Computed values

formula, symmetry, method, remark, energy relative to the composition-weighted average of Cs2PtF4Cl2 and Cs2PtF4Br2 in their I4/mmm forms [meV atom⁻¹]
tetragonal Cs2PtF4BrCl, #107, GGA-PBEsol, doubtful: the cell and its end members may not have kept one structure, 1.359